Simulation summary

Ca2BiAs (P4/mmm) by r²SCAN+rVV10 => visible light transmittance of a 10 nm film 55 %